Calculated properties

## AlP (space group F4̄3m), fully relaxed (111)[11̄0] shear deformation
DFT-r2SCAN results
shortest Al-P distance (among the unstrained crystal's neighbours, at the highest stress): 2.34 Å
longest Al-P distance (among the unstrained crystal's neighbours, at the highest stress): 2.44 Å